Computed values

| crystal | symmetry | case | method | remark | electron barrier height Φe from rutile-phase TiO2 for the most stable surface in G0W0 [eV] |
|---|---|---|---|---|---|
| WLiO3 | P21/c, #14 | (101) surface plane, against: TiO2 | band alignment in G0W0 (on r2SCAN's bands) | about 0.7 eV more on a face of like energy | 0.86 |